DFT results

[DFT-PBEsol] substitutional Mn on the Al site at the Σ3 (112)[1-10] symmetric tilt grain boundary of CsCl-type RhAl, one segregated atom for every 0.87 nm² of boundary (remark: not checked against measurements): E_seg,min (from a substitutional site in bulk RhAl, negative if bound) = -0.06 eV
[DFT (r2SCAN)] phosphorus substituted for aluminum at the coincidence interface of RhAl(110) and oxygen-terminated alpha-quartz SiO₂(0001), solute occupying the most open Al site, one per 1.25 nm², surface cells matched 10:6, rotated by 0°, SiO₂ strained 0.9% and -1.1% (remark: not checked against measurements; an idealized interface, with no sites tried inside the SiO2; the partner has distorted): segregation energy relative to a substitutional site in bulk RhAl (negative = favorable segregation) = -1.58 eV